Ti2TaPd8 in C2/m
functional: r²SCAN
permittivity at 633 nm (ε1): 11
permittivity at 633 nm (ε2): 28

Y4Mg3In in R-3m
functional: r²SCAN
permittivity at 633 nm (ε1): 1.1
permittivity at 633 nm (ε2): 18

Sr3In2Al2 in C2/m
functional: r²SCAN
permittivity at 633 nm (ε1): -2.0
permittivity at 633 nm (ε2): 16

Y4PdZn in F-43m
functional: r²SCAN
permittivity at 633 nm (ε1): -1.8
permittivity at 633 nm (ε2): 19

plutonium arsenide (PuAs) in Pm-3m
functional: r²SCAN
permittivity at 633 nm (ε1): 2.9
permittivity at 633 nm (ε2): 19

Sr4Pt3Zn in Pmm2
functional: r²SCAN
permittivity at 633 nm (ε1): 2.4
permittivity at 633 nm (ε2): 14

RuCuZnGa in Pmmm
functional: r²SCAN
permittivity at 633 nm (ε1): -0.16
permittivity at 633 nm (ε2): 9.6

TiFeRhPt in I-4m2
functional: r²SCAN
permittivity at 633 nm (ε1): 9.0
permittivity at 633 nm (ε2): 38

TaNbRu in P3m1
functional: r²SCAN
permittivity at 633 nm (ε1): 2.1
permittivity at 633 nm (ε2): 47

Ba2PdPt4Ge3 in P-4m2
functional: r²SCAN
permittivity at 633 nm (ε1): -2.0
permittivity at 633 nm (ε2): 13

Y2Ir4GaSn3 in P-4m2
functional: r²SCAN
permittivity at 633 nm (ε1): 0.60
permittivity at 633 nm (ε2): 16

Sc4ZnGaO in Cmcm
functional: r²SCAN
permittivity at 633 nm (ε1): -0.52
permittivity at 633 nm (ε2): 19

Rh4Pd2In2C in P4/mmm
functional: r²SCAN
permittivity at 633 nm (ε1): -12
permittivity at 633 nm (ε2): 26

PdAuZnIn in F-43m
functional: r²SCAN
permittivity at 633 nm (ε1): -4.5
permittivity at 633 nm (ε2): 3.6

Y6GaP2S3 in C2/m
functional: r²SCAN
permittivity at 633 nm (ε1): 1.2
permittivity at 633 nm (ε2): 6.8

ScNbRu2 in Pmma
functional: r²SCAN
permittivity at 633 nm (ε1): 10
permittivity at 633 nm (ε2): 34

Sr3IrIn in Pmmn
functional: r²SCAN
permittivity at 633 nm (ε1): -0.59
permittivity at 633 nm (ε2): 11

Sr2CuAl7 in P-4m2
functional: r²SCAN
permittivity at 633 nm (ε1): 1.3
permittivity at 633 nm (ε2): 31

RhPdZn2 in P4/mmm
functional: r²SCAN
permittivity at 633 nm (ε1): -4.6
permittivity at 633 nm (ε2): 19

LaMg6Zn6 in Immm
functional: r²SCAN
permittivity at 633 nm (ε1): -26
permittivity at 633 nm (ε2): 28

Cu2F3 in Imm2
functional: r2SCAN+U
permittivity at 633 nm (ε1): 2.9
permittivity at 633 nm (ε2): 0.99

ordered MgGa2.5Al0.5 in Pbam
functional: r²SCAN
permittivity at 633 nm (ε1): -46
permittivity at 633 nm (ε2): 21

Ti4Al3 in P6/mmm
functional: r²SCAN
permittivity at 633 nm (ε1): -4.2
permittivity at 633 nm (ε2): 21

Y3Ir7Si4 in C2/m
functional: r²SCAN
permittivity at 633 nm (ε1): 1.8
permittivity at 633 nm (ε2): 21

YNi2Zn in P63/mmc
functional: r²SCAN
permittivity at 633 nm (ε1): -3.1
permittivity at 633 nm (ε2): 18

Ca3Pd2Sn3 in C2/m
functional: r²SCAN
permittivity at 633 nm (ε1): -6.7
permittivity at 633 nm (ε2): 13

Ba2Pt4GeAs3 in P-4m2
functional: r²SCAN
permittivity at 633 nm (ε1): -2.9
permittivity at 633 nm (ε2): 12

LaPt4GaAl2 in R-3m
functional: r²SCAN
permittivity at 633 nm (ε1): -10
permittivity at 633 nm (ε2): 22

ScNb5C3 in C2/m
functional: r²SCAN
permittivity at 633 nm (ε1): 4.2
permittivity at 633 nm (ε2): 20

Sr2NiAgN in P4/mmm
functional: r²SCAN
permittivity at 633 nm (ε1): 0.53
permittivity at 633 nm (ε2): 10

CoNi2Cu2 in P-3m1
functional: r²SCAN
permittivity at 633 nm (ε1): -12
permittivity at 633 nm (ε2): 18

BaIn5 in Cmmm
functional: r²SCAN
permittivity at 633 nm (ε1): -25
permittivity at 633 nm (ε2): 21